| Crystal | Symmetry | System | Functional | Remark | Result |
|---|---|---|---|---|---|
| diffusion of the interstitial N along the coincidence interface of Si-terminated NiSi2(111) with Ti-terminated TiN(111) | - | 7:12 heterointerface supercell, azimuthal angle 10.9°, misfit strain of -2.8% and -2.8% accommodated in TiN | RPBE | the same calculation in r2SCAN missed its lab check; an idealized interface | [1̄01] migration barrier 1.29 eV; [12̄1] migration barrier 1.29 eV; excess migration barrier over bulk for the easiest direction 0.96 eV; migration barrier in the easiest direction minus the bulk's, plus the segregation energy -1.10 eV |
| diffusion of the O interstitial or interstitialcy along the Σ17 (410)[001] symmetric tilt grain boundary in rock-salt TiN | - | - | PBEsol | not checked against measurements | [001] migration barrier 1.09 eV; [14̄0] migration barrier 4.23 eV; excess migration barrier over bulk for the easiest direction 0.25 eV; migration barrier in the easiest direction minus the bulk's, plus the segregation energy -5.52 eV |
| hexagonal TaN | P6̄m2 | Ca diffusion by exchange with a vacancy, substituting for Ta, as a complex with a vacant Ta site | RPBE on r2SCAN geometries | not checked against measurements; a structure wasn't relaxed in its final electronic state; activation energies built on it missed their lab check | migration barrier within the (001) plane 3.71 eV; E_m (3D), upper bound 4.06 eV; peak energy of the highest impurity–vacancy exchange step, measured from the most strongly bound impurity–vacancy pair 1.07 eV |
| diffusion of the pair of substitutional Co and a vacancy on Ni sites in bulk CsCl-type NiAl | - | - | RPBE | not checked against measurements | migration energy (E_m) 2.82 eV |
| diffusion of the pair of substitutional Ag and a vacancy on Si sites along the (114)[1-10] symmetric tilt grain boundary in C11b WSi2 | - | - | r²SCAN | not checked against measurements | [11̄0] migration barrier 1.90 eV; [221̄] migration barrier 3.66 eV; excess migration barrier over bulk for the easiest direction 1.07 eV |
| cubic ZrC | Fm3̄m | diffusion of interstitial Na | RPBE on r2SCAN geometries | not checked against measurements | migration energy for three-dimensional diffusion 1.56 eV; solution energy at the highest saddle point, relative to bulk Na 9.08 eV |
| cubic HfC | Fm3̄m | Mn diffusion by exchange with a vacancy, substituting for Hf, as a complex with a vacant Hf site | optB86b-vdW on r2SCAN geometries | not checked against measurements; a lower path may be missing; activation energies built on it missed their lab check | migration energy for three-dimensional diffusion 4.88 eV; peak energy of the highest impurity–vacancy exchange step, measured from the most strongly bound impurity–vacancy pair 4.34 eV |
| cubic RhAl | Pm3̄m | Sn diffusion by exchange with a vacancy, starting from Sn_Rh + V_Rh, lowest-energy pair with Sn moved to the Al site | PBEsol on r2SCAN geometries | not checked against measurements; an upper bound; activation energies built on it missed their lab check | migration energy for three-dimensional diffusion 3.57 eV; peak energy of the highest impurity–vacancy exchange step, measured from the most strongly bound impurity–vacancy pair 1.08 eV |
| orthorhombic RhSi | Pnma | diffusion of interstitial Cd, lattice parameters b < a < c | optB86b-vdW on r2SCAN geometries | not checked against measurements | migration barrier E_m (∥ [010]) 1.54 eV; migration barrier within the (100) plane 1.72 eV; migration energy for three-dimensional diffusion 1.94 eV; solution energy at the highest saddle point, relative to bulk Cd 5.47 eV |
| cubic NiSi₂ | Fm3̄m | Os diffusion by exchange with a vacancy, substituting for Ni, as a complex with a vacant Ni site | r²SCAN | not checked against measurements; activation energies built on it missed their lab check | migration energy for three-dimensional diffusion 4.69 eV; peak energy of the highest impurity–vacancy exchange step, measured from the most strongly bound impurity–vacancy pair 4.69 eV |
| cubic IrAl | Pm3̄m | Si diffusion by exchange with a vacancy, substituting for Al, as a complex with a vacant Al site | RPBE on r2SCAN geometries | not checked against measurements; an upper bound; activation energies built on it missed their lab check | migration energy for three-dimensional diffusion 2.26 eV; peak energy of the highest impurity–vacancy exchange step, measured from the most strongly bound impurity–vacancy pair 1.50 eV |
| CoSi2 | Fm-3m | Ni migration by the vacancy mechanism, starting from Ni on Si's site and a vacancy of Si, whose lowest pair has Ni moved to Co's site | RPBE on r2SCAN geometries | not checked against measurements; an upper bound; a lower path may be missing; activation energies built on it missed their lab check | migration energy for three-dimensional diffusion 1.67 eV; peak energy of the highest impurity–vacancy exchange step, measured from the most strongly bound impurity–vacancy pair 1.19 eV |
| NbC | Fm-3m | Pd migration by the vacancy mechanism, on Nb's site, paired with a vacancy of Nb | optB86b-vdW on r2SCAN geometries | not checked against measurements; activation energies built on it missed their lab check | migration energy for three-dimensional diffusion 4.11 eV; peak energy of the highest impurity–vacancy exchange step, measured from the most strongly bound impurity–vacancy pair 4.11 eV |
| PtAl2 | Fm-3m | Zn migration by the vacancy mechanism, on Al's site, paired with a vacancy of Al | PBEsol on r2SCAN geometries | not checked against measurements; activation energies built on it missed their lab check | migration energy for three-dimensional diffusion 0.91 eV; peak energy of the highest impurity–vacancy exchange step, measured from the most strongly bound impurity–vacancy pair 0.65 eV |
| diffusion of the O self-interstitial along the (-101) twin boundary in monoclinic HfO2 | - | charge state -2 | r²SCAN | this method missed its lab check; no finite-size charge correction | [1̄01̄] migration barrier 1.12 eV |
| tetragonal IrO₂ | P4₂/mnm | Sb diffusion by exchange with a vacancy, substituting for Ir, as a complex with a vacant Ir site | r²SCAN | not checked against measurements; a structure wasn't relaxed in its final electronic state; activation energies built on it missed their lab check | migration energy for three-dimensional diffusion 5.06 eV; peak energy of the highest impurity–vacancy exchange step, measured from the most strongly bound impurity–vacancy pair 3.88 eV |
| tetragonal Ti₂CN | I4₁/amd | Zr diffusion by exchange with a vacancy, alloy with ordered site occupancy, diffusing atom at a Ti lattice site, forming a pair with a missing Ti atom | RPBE on r2SCAN geometries | not checked against measurements; activation energies built on it missed their lab check | migration barrier E_m (∥ [100]) 4.35 eV; E_m (3D), upper bound 4.75 eV; peak energy of the highest impurity–vacancy exchange step, measured from the most strongly bound impurity–vacancy pair 4.02 eV |
| ZB InP | - | diffusion of P-site N via P vacancies, path: the lowest for long-range travel, charge -1 | HSE06 | - | barrier height for migration 2.04 eV |
| diffusion of the pair of substitutional Mg and a vacancy on Si sites along the (211) twin boundary in C11b MoSi2 | - | - | r²SCAN | not checked against measurements | [12̄0] migration barrier 2.05 eV; [215̄] migration barrier 2.05 eV; excess migration barrier over bulk for the easiest direction 1.19 eV |
| tetragonal Ta₄N₃ | I4/mmm | diffusion of interstitial Na, vacancy-ordered rock-salt structure | optB86b-vdW on r2SCAN geometries | not checked against measurements | migration barrier within the (001) plane 2.35 eV; migration energy for three-dimensional diffusion 2.87 eV; solution energy at the highest saddle point, relative to bulk Na 10.84 eV |
| hexagonal NbN | P6̄m2 | La diffusion by exchange with a vacancy, substituting for Nb, as a complex with a vacant Nb site | optB86b-vdW on r2SCAN geometries | not checked against measurements; activation energies built on it missed their lab check | migration barrier within the (001) plane 3.50 eV; E_m (3D), upper bound 3.72 eV; peak energy of the highest impurity–vacancy exchange step, measured from the most strongly bound impurity–vacancy pair 1.30 eV |
| orthorhombic TiSi₂ | Cmcm | diffusion of interstitial Mo, lattice constants a < c < b | RPBE on r2SCAN geometries | not checked against measurements | migration barrier E_m (∥ [100]) 2.13 eV; migration barrier within the (010) plane 2.13 eV; E_m (3D), upper bound 3.24 eV; solution energy at the highest saddle point, relative to bulk Mo 5.45 eV |
| hexagonal Zr | P6₃/mmc | Pt diffusion by exchange with a vacancy, substituting for Zr, as a complex with a vacant Zr site | optB86b-vdW on r2SCAN geometries | not checked against measurements | migration barrier within the (001) plane 0.94 eV; E_m (3D), upper bound 0.94 eV; peak energy of the highest impurity–vacancy exchange step, measured from the most strongly bound impurity–vacancy pair 0.96 eV; vacancy–solute binding energy, positive for attraction 0.17 eV |
| cubic ZnTe | F4̄3m | diffusion of interstitial F, path: the lowest for long-range travel, charge -1 | r²SCAN | not checked against measurements | barrier height for migration 0.93 eV; migration volume (positive if pressure raises the barrier) -1.3 Å3; dE_m/dε for in-plane biaxial strain, (001) plane (ε > 0 in tension, min. over orientations) -54 meV/%; strain derivative of the migration barrier for biaxial strain in the (001) plane (tensile positive), maximum over orientations 33 meV/%; min. dE_m/dε over orientations (uniaxial stress ∥ [110], tensile ε > 0) -73 meV/%; (∂E_m/∂ε)_max over orientations, uniaxial stress along [110], tension positive 19 meV/% |